Simulation summary

When a Zn atom (neighbours O at 1.85, 1.91 and 2.00 Å; nearest metal Ga at 2.87 Å; 1.99 Å from the defect) at an O vacancy (charge +1; the missing O was bonded to 2 In, 1 Ga and 1 Zn; nearest metals Ga at 1.6 Å, Zn at 2.0 Å, In at 2.1 Å, In at 2.5 Å and Zn at 3.3 Å) in amorphous InGaZnO₄ quenched at 3 K/ps is calculated with DFT-r2SCAN (remark: a learned potential made the glass; this form is never the stable one in HSE06), the integrated s spin density within the atom's PAW sphere is 0.010 electrons, the atomic p spin population (PAW sphere) is 0.033 electrons and the d-projected spin population within the atomic PAW sphere is 0.021 electrons.
We ran HSE06 ΔSCF on r2SCAN+rVV10 geometries on an N atom (in C9H24HfN3; bonded to 2 C and Hf; one of 2 alike) of the adsorbed product of the step N-H* + Hf(NEtMe)4 → N-Hf(NEtMe)3* + HNEtMe on α-cristobalite SiO₂(101) surface with 4.9 NH₂ groups per nm² (θ = 0.61 nm⁻²) (remark: not checked against measurements; one of several forms of this termination; the surface is metastable, as it has a lower form; the product may have lower forms) and found that its change in N 1s binding energy from its value for N bonded to 2 C and one Hf in tetrakis(ethylmethylamido)hafnium(IV) vapour is -1.10 eV.